DFT results

the RPA on the rivals' mixture (on r²SCAN's orbitals) run on MgBeSi2As4 [#121] finished: energy relative to the competing phase assemblage in the random-phase approximation = 68 meV/atom
the RPA on the rivals' mixture (on r²SCAN's orbitals) run on RbNiN2 [P4/mmm] finished: energy relative to the competing phase assemblage in the random-phase approximation = 119 meV/atom
the RPA on the rivals' mixture (on r²SCAN's orbitals) run on nickel dioxide (NiO2) [#227] finished: energy relative to the competing phase assemblage in the random-phase approximation = 59 meV/atom